formula; system; theory; remark; nuclear quadrupole interaction constant C_Q(¹¹⁵In) [MHz]
In-Zn-O in the amorphous phase (In:Zn at. ratio 2:1); In atom (bonded to 5 O at 2.06 to 2.30 Å), defect-free, quenched sample 8; LAK on r2SCAN geometries; "such values missed their lab check, which had only other elements; a learned potential made the glass"; -129